Formula & Functional & Remark & Conduction band minimum relative to the vacuum level [eV] \\
\hline
fluorinated rutile TiO2(110), with 5.2 terminal F and 5.2 bridging F per nm² & r2SCAN+rVV10 & this level lies at the slab's back; the surface is metastable, as it has a lower form; a thin slab's edges, which may be those of its other face & -6.96 \\